Computed values

r²SCAN run on Mg₃Ca₃LiNa₂Sb₂AsTe₃ (P31m) finished: D_calc = 3.73 g/cm^3, E_compound − E_competing phases = 70 meV/atom, cohesive energy = 3.14 eV/atom
r²SCAN+rVV10 run on Sn₃Te₂Se (Cmc2₁) finished: D_calc = 6.22 g/cm^3, cohesive energy = 3.34 eV/atom
r²SCAN run on GaNi₄Zr₄Ge₂P (I4̄2m) finished: D_calc = 7.10 g/cm^3, cohesive energy = 5.48 eV/atom
r²SCAN run on CuLi₂H₄ (I4/mmm) finished: D_calc = 2.40 g/cm^3, cohesive energy = 2.49 eV/atom, total density of states (TDOS) at E_F = 0.145 per eV per atom
r²SCAN+rVV10 run on Cs2Au2Cd (Immm), (010) surface finished: work function = 2.55 eV
r²SCAN run on cubic pyrochlore Ti₂Bi₂O₇(331) surface (remark: perhaps lowered by a distortion) finished: surface energy σ = 0.76 J/m^2
r²SCAN run on Ni6SiO8 (Fm-3m), (211) surface finished: surface energy σ = 1.97 J/m^2
self-consistent phonons (a learned potential corrected by r²SCAN, on DFT's structure as the potential relaxed it when warm) run on Zn₃PrP₃ (P6₃/mmc) finished: vibrational free energy at 600 K from SCPH with an r2SCAN-corrected potential = -147.8 meV/atom, SCPH atomic volume at 600 K using an r2SCAN-corrected potential = 20.58 Å³ per atom, vibrational anharmonicity σ at 600 K calculated by SCPH with an r2SCAN-corrected machine-learning force field = 0.35
r²SCAN+rVV10 run on La₂Ba₃Ge₂Se₄ (P6₃/mmc) finished: atomic volume = 30.9 Å³ per atom
r²SCAN run on GeTeO5 (C2/c) finished: D_calc = 5.07 g/cm^3, E_compound − E_competing phases = 34 meV/atom, cohesive energy = 4.19 eV/atom
r²SCAN run on NbTa₂B₂ (Cmmm) finished: bulk modulus B_0 = 257 GPa
HSE06 run on RhAuAg₂S₄ (P2/m) finished: heat of formation = -0.30 eV/atom